{"compound": "SiO2(101) (α-cristobalite, 4.9 single silanols/nm²)", "system": "band of the symmetric Si-N stretch of N bonded to two C and Si (mixed with the symmetric N-C stretch of CH3 bonded to N; one mode per cell) at the reacting site after the step O-SiMe3* + SiH(NMe2)3 → O-SiH(NMe2)2* + SiMe3(NMe2) (earlier: SiMe3(NMe2) binds at O-H and loses NMe2 as HNMe2), 1.6 nm² cell", "method": "r2SCAN+rVV10", "remark": "such values missed their lab check in r2SCAN+rVV10; the product may have lower forms", "harmonic vibrational wavenumber ν̃ [cm-1]": 620, "harmonic frequency with H replaced by D [cm-1]": 559}
{"compound": "hydroxyl-terminated monoclinic HfO2(-111) with 2.3 terminal and 2.3 bridged OH per nm²", "system": "band of the antisymmetric C-H stretch of CH3 bonded to In (4 modes per cell) at the reacting site after the step O-H* + InMe3 → O-InMe2* + CH4, 1.3 nm² cell", "method": "PBEsol", "remark": "such values missed their lab check in r2SCAN+rVV10; another conformer than in r2SCAN+rVV10; noisy force constants; the product may have lower forms", "intensity-weighted centroid of the harmonic frequencies [cm-1]": 3051}